DFT-PBEsol gives perovskite CaTiO3 with 5 Sn for Ti in 8 formula units (one quasi-random cell, stress-free, space group P1) (remark: not checked against measurements) a lowest zone-center optical phonon frequency of the 40-atom cell without LO-TO splitting of 89 cm⁻¹ and a max. optical phonon freq. at Γ (40-atom cell, no NAC) of 748 cm⁻¹. DFT-PBEsol gives rutile TiO$_{2}$ with 1 Ti replaced by Zr in a supercell of 8 formula units ((110) epitaxy on SnO$_{2}$, misfit fully accommodated elastically, film symmetry P1) (remark: not checked against measurements; functionals give different space groups; for one orientation of the dopants) a lowest zone-center optical phonon frequency of the 24-atom cell without LO-TO splitting of 56 cm⁻¹ and a max. optical phonon freq. at Γ (24-atom cell, no NAC) of 804 cm⁻¹. DFT-PBEsol gives the layered Ruddlesden-Popper perovskite Sr$_{2}$TiO$_{4}$ ((001) film at +3% biaxial strain, space group Aea2) (remark: not checked against measurements; functionals give different space groups) a lowest zone-center optical phonon frequency of the 28-atom cell without LO-TO splitting of 60 cm⁻¹ and a max. optical phonon freq. at Γ (28-atom cell, no NAC) of 752 cm⁻¹. DFT-PBEsol gives the layered Ruddlesden-Popper perovskite Sr$_{5}$Ti$_{4}$O$_{13}$ ((001) film at 0% biaxial strain, space group Ccc2) (remark: not checked against measurements) a lowest zone-center optical phonon frequency of the 44-atom cell without LO-TO splitting of 22 cm⁻¹ and a max. optical phonon freq. at Γ (44-atom cell, no NAC) of 817 cm⁻¹. DFT-PBEsol gives Ruddlesden-Popper Sr$_{2}$TiO$_{4}$ with 1 Sr replaced by Ba per 4 formula units (P4mm symmetry, under stress-free conditions) (remark: not checked against measurements) a lowest zone-center optical phonon frequency of the 28-atom cell without LO-TO splitting of 64 cm⁻¹ and a max. optical phonon freq. at Γ (28-atom cell, no NAC) of 803 cm⁻¹. DFT-PBEsol predicts that Sr$_{3}$Ti$_{2}$O$_{7}$ in the Ruddlesden-Popper structure with aluminum and niobium dopants on titanium sites (1 Al and 1 Nb in 2 formula units) (lowest arrangement found, stress-free, space group Amm2) (remark: not checked against measurements) has a lowest zone-center optical phonon frequency of the 24-atom cell without LO-TO splitting of 61 cm⁻¹ and a max. optical phonon freq. at Γ (24-atom cell, no NAC) of 824 cm⁻¹. DFT-PBEsol predicts that SrTiO$_{3}$ perovskite (pseudomorphic (110) layer, equibiaxial strain 0%, crystal symmetry R3c) (remark: not checked against measurements; its symmetry isn't settled) has a lowest zone-center optical phonon frequency of the 20-atom cell without LO-TO splitting of 23 cm⁻¹ and a max. optical phonon freq. at Γ (20-atom cell, no NAC) of 822 cm⁻¹. DFT-PBEsol gives a (111)-oriented SrTiO$_{3}$/BaTiO$_{3}$ perovskite superlattice (2 and 2 cation planes in turn, stress-free, space group Cm) (remark: not checked against measurements) a lowest zone-center optical phonon frequency of the 40-atom cell without LO-TO splitting of 79 cm⁻¹ and a max. optical phonon freq. at Γ (40-atom cell, no NAC) of 802 cm⁻¹. DFT-PBEsol predicts that rutile-structured TiO$_{2}$ ((101) film clamped to the lattice of SnO2, space group Pc) (remark: not checked against measurements) has a lowest zone-center optical phonon frequency of the 24-atom cell without LO-TO splitting of 89 cm⁻¹ and a max. optical phonon freq. at Γ (24-atom cell, no NAC) of 766 cm⁻¹. DFT-PBEsol predicts that perovskite-type BaTiO$_{3}$ in which hafnium replaces 1 of the titanium atoms in 8 formula units (R3m symmetry, under stress-free conditions) (remark: not checked against measurements) has a lowest zone-center optical phonon frequency of the 40-atom cell without LO-TO splitting of 94 cm⁻¹ and a max. optical phonon freq. at Γ (40-atom cell, no NAC) of 793 cm⁻¹. DFT-PBEsol gives the layered Ruddlesden-Popper perovskite Sr$_{2}$TiO$_{4}$ (I4/mmm structure, constrained to the LaNiO$_{3}$ lattice in the (001) film plane) (remark: not checked against measurements) a lowest zone-center optical phonon frequency of the 28-atom cell without LO-TO splitting of 53 cm⁻¹ and a max. optical phonon freq. at Γ (28-atom cell, no NAC) of 879 cm⁻¹. DFT-PBEsol predicts that rutile-structured TiO$_{2}$ (pseudomorphic (001) layer, equibiaxial strain -2%, crystal symmetry P42/mnm) (remark: not checked against measurements) has a lowest zone-center optical phonon frequency of the 24-atom cell without LO-TO splitting of 46 cm⁻¹ and a max. optical phonon freq. at Γ (24-atom cell, no NAC) of 831 cm⁻¹. DFT-PBEsol predicts that a rutile-based superlattice of TiO$_{2}$ and ZrO$_{2}$ layered parallel to the (100) plane (1 and 1 cation planes in turn, stress-free, space group Cmc21) (remark: not checked against measurements) has a lowest zone-center optical phonon frequency of the 24-atom cell without LO-TO splitting of 61 cm⁻¹ and a max. optical phonon freq. at Γ (24-atom cell, no NAC) of 800 cm⁻¹. DFT-PBEsol predicts that SrTiO$_{3}$ perovskite (1 Mg_Ti + 1 O vacancy per 4 f.u.) (configuration: lowest-energy found, stress: none, space group: Pm) (remark: not checked against measurements) has a lowest zone-center optical phonon frequency of the 19-atom cell without LO-TO splitting of 36 cm⁻¹ and a max. optical phonon freq. at Γ (19-atom cell, no NAC) of 874 cm⁻¹. DFT-PBEsol gives defective BaTiO$_{3}$ in the perovskite structure with 2 H_int and 1 barium vacancy per 8-formula-unit cell (most stable of the configurations tested, unstressed, P1 space group) (remark: not checked against measurements) a lowest zone-center optical phonon frequency of the 41-atom cell without LO-TO splitting of 78 cm⁻¹ and a max. optical phonon freq. at Γ (41-atom cell, no NAC) of 3575 cm⁻¹. DFT-PBEsol gives anatase TiO$_{2}$:Ca (1 Ca replacing Ti, 1 O vacancy, 12-formula-unit cell) (energetically most favorable arrangement found, stress-free monoclinic cell (Cm)) (remark: not checked against measurements) a lowest zone-center optical phonon frequency of the 35-atom cell without LO-TO splitting of 61 cm⁻¹ and a max. optical phonon freq. at Γ (35-atom cell, no NAC) of 904 cm⁻¹. DFT-PBEsol gives rutile TiO2 with 1 Mg for Ti and 1 O vacancy in 8 formula units (lowest arrangement found, (001) film at 0% biaxial strain, space group Cm) (remark: not checked against measurements) a lowest zone-center optical phonon frequency of the 23-atom cell without LO-TO splitting of 33 cm⁻¹ and a max. optical phonon freq. at Γ (23-atom cell, no NAC) of 846 cm⁻¹. DFT-PBEsol gives rutile TiO$_{2}$ with 3 Ti replaced by Si in a supercell of 8 formula units (SQS, no configurational averaging, zero stress, space group: P$\bar{1}$) (remark: not checked against measurements; functionals give different space groups) a lowest zone-center optical phonon frequency of the 24-atom cell without LO-TO splitting of 109 cm⁻¹ and a max. optical phonon freq. at Γ (24-atom cell, no NAC) of 851 cm⁻¹. DFT-PBEsol gives anatase TiO$_{2}$ co-doped with 4 In and 4 Sb on Ti sites per 8 formula units (space group I$\bar{4}$m2, lowest-energy configuration sampled, fully relaxed at zero pressure) (remark: not checked against measurements) a lowest zone-center optical phonon frequency of the 24-atom cell without LO-TO splitting of 46 cm⁻¹ and a max. optical phonon freq. at Γ (24-atom cell, no NAC) of 758 cm⁻¹. DFT-PBEsol gives rutile-structured TiO$_{2}$ ((100) film strained 50% of the way to the lattice of RuO2, space group Pnn2) (remark: not checked against measurements) a lowest zone-center optical phonon frequency of the 24-atom cell without LO-TO splitting of 54 cm⁻¹ and a max. optical phonon freq. at Γ (24-atom cell, no NAC) of 805 cm⁻¹. DFT-PBEsol gives Y/F co-substituted anatase TiO$_{2}$ with 1 Y on the Ti sublattice and 1 F on the O sublattice per 8 f.u. (most stable of the configurations tested, unstressed, P1 space group) (remark: not checked against measurements; functionals give different space groups) a lowest zone-center optical phonon frequency of the 24-atom cell without LO-TO splitting of 28 cm⁻¹ and a max. optical phonon freq. at Γ (24-atom cell, no NAC) of 811 cm⁻¹. DFT-PBEsol predicts that perovskite BaTiO3 with 1 Ba vacancy and 1 O vacancy in 8 formula units (lowest arrangement found, stress-free, space group Cm) (remark: not checked against measurements) has a lowest zone-center optical phonon frequency of the 38-atom cell without LO-TO splitting of 88 cm⁻¹ and a max. optical phonon freq. at Γ (38-atom cell, no NAC) of 856 cm⁻¹. DFT-PBEsol gives anatase TiO$_{2}$ co-doped with 2 Al and 1 Mo on Ti sites per 16 formula units (space group P$\bar{4}$m2, lowest-energy configuration sampled, fully relaxed at zero pressure) (remark: not checked against measurements) a lowest zone-center optical phonon frequency of the 48-atom cell without LO-TO splitting of 72 cm⁻¹ and a max. optical phonon freq. at Γ (48-atom cell, no NAC) of 823 cm⁻¹. DFT-PBEsol gives a rocksalt SrO/BaO (110) superlattice (1 + 1 cation planes per period, cell relaxed to zero stress, P4mm) (remark: not checked against measurements) a lowest zone-center optical phonon frequency of the 8-atom cell without LO-TO splitting of 82 cm⁻¹ and a max. optical phonon freq. at Γ (8-atom cell, no NAC) of 267 cm⁻¹.